First-principles data

[DFT (r2SCAN)] W at the Σ7 (0001) twist grain boundary in hcp Ru, one solute atom per 1.33 nm² (remark: this method missed its lab check): E_seg,min (from a bulk Ru substitutional site, negative if bound) = -0.16 eV